Simulation summary

1. zirconium palladium antimonide (Zr3Pd4Sb4) in I-42m, neutral V(Sb) defect (site 1 of 2), relative to the pure elements, supercell of 33 atoms: PET-OMat-S (machine-learned potential) energy of formation 3.7 eV